Simulation summary

Ag substituting for Al at the Σ3 (111)[1-10] symmetric tilt grain boundary in CsCl-type RuAl, substituting on the most open Al site, one solute atom per 0.62 nm² | r²SCAN (remark: not checked against measurements) | segregation energy relative to a substitutional site in bulk RuAl (negative = favorable segregation) -1.33 eV
Co_Al substitutional defect at the coincidence-site interface of RuAl(110) and Ta-terminated WC-structured TaN(0001), one solute atom per 1.51 nm², matched at 6:10 surface cells, rotated by 24.7°, TaN strained by 1.6% and -0.5% | GGA-PBEsol (remark: not checked against measurements; an idealized interface, with no sites tried inside the TaN) | energy change on moving the solute from a substitutional site in bulk RuAl to the most stable segregation site -0.60 eV